With DFT (LDA), we obtain for the (11-20) surface of Ba2N (R-3m) (7.9 Å film) an electronic DOS in a window of about ±0.2 eV centered on the Fermi energy of 0.374 states/eV per atom. Calculations on Ge1 Ir2 Si5 Sr2 (Amm2, no. 38) with DFT (LDA) (remark: doubtful: it includes the strain energy of another functional's geometry) yield an excess enthalpy over a mechanical mixture of I4mm SrIrGe3 and I4mm SrIrSi3 of -7.957 meV/atom. With DFT (PBEsol), we obtain for a (100)-oriented Co1 Cu1 Pt2 surface (I4/mmm, no. 139) (5.7 Å thick) an electronic DOS in a window of about ±0.2 eV centered on the Fermi energy of 1.457 states/eV per atom, a DOS spin polarization near EF of -58.29 % and a maximum atom-resolved spin moment of 2.034 μB. Calculations on a neutral O vacancy in KLuO2 (R-3m) (28-atom cell, from the pure elements) with TM (remark: doubtful: it includes the strain energy of another functional's geometry) yield an E_f of 6.63 eV.